DFT results

compound & space group & system & functional & remark & phonon frequency at 50% thermal conductivity accumulation [THz] & phonon mean free path (MFP) at which cumulative κ reaches 50% of the total [nm] \\
\hline
3C-SiC & F-43m & Pb on C's site, neutral, 1e20 defects/cm³, 300 K, relaxation-time approximation & HSE06 (partly with r²SCAN force constants) + T-matrix and Boltzmann transport & the same calculation in r2SCAN missed its lab check & 6.0 & 110 \\
wurtzite AlN & P63mc & interstitial C, charge +2, no free-carrier scattering, 1e20 defects/cm³, 300 K, relaxation-time approximation & HSE06 (partly with r²SCAN force constants) + T-matrix and Boltzmann transport & the same calculation in r2SCAN missed its lab check on dopants that give free carriers; the defect's scattering is probably a little low; from a small supercell, whose images affect the defect strongly; rough, as a distortion around the defect is nearly unstable & 4.9 & 62 \\